Simulation summary

uncovered (111) face of platinum, surface Pt atom (bonded to 9 Pt, and to C and Mo of the adsorbate; 0.1 Å above the adsorbate-free surface's top heavy atom) beside the adsorbed product of the step Mo(CO)6 → Mo(CO)5* + CO*, adsorbate coverage of 0.94 per nm² by RPBE ΔSCF on r2SCAN+rVV10 geometries (remark: its lab check passed, but had no case like this; the program warned about the relaxation's electronic state; the product may have lower forms) -> Pt 4f7/2 core-level binding energy relative to EF (calibrated against one experimental peak) 71.50 eV, ΔEB(Pt 4f7/2) relative to the substrate line 0.44 eV
Ir(111) slab with a p(2×2) array of O adatoms in threefold fcc positions (¼ monolayer), Pt atom (bonded to 8 C) of intact adsorbed Pt(MeCp)Me3, adsorbate coverage of 0.98 per nm² by PBEsol ΔSCF on r2SCAN+rVV10 geometries (remark: its lab check passed, but had no case like this; its calibration, in a metal, may not carry over; less sure for a transition metal in a compound) -> Pt 4f7/2 core-level binding energy relative to EF (calibrated against one experimental peak) 73.07 eV
Ru(0001) slab with an ordered (2×2) overlayer of O adatoms in threefold hcp positions (¼ monolayer), Pt atom (in C9H15Pt; bonded to 8 C) of the adsorbed product of the step Pt(MeCp)Me3 → C9H15Pt* + H* (Pt(MeCp)Me3 dissociates at a C-H bond of the ring's methyl), adsorbate coverage of 0.99 per nm² by RPBE ΔSCF on r2SCAN+rVV10 geometries (remark: its lab check passed, but had no case like this; its calibration, in a metal, may not carry over; the product may have lower forms; less sure for a transition metal in a compound) -> Pt 4f7/2 core-level binding energy relative to EF (calibrated against one experimental peak) 73.21 eV